r2SCAN+rVV10 run on trigonal RbAgPbCl6 (space group P312) finished: nearest-neighbour Pb–Cl distance = 2.55 Å, nearest-neighbour Ag–Cl distance = 2.72 Å, nearest-neighbour Rb–Cl distance = 3.23 Å
r2SCAN+U run on triclinic Cu2MnZr8(PO4)12 (space group P-1) finished: nearest-neighbour P–O distance = 1.52 Å, nearest-neighbour Cu–O distance = 1.90 Å, nearest-neighbour Zr–O distance = 1.99 Å, nearest-neighbour Mn–O distance = 2.30 Å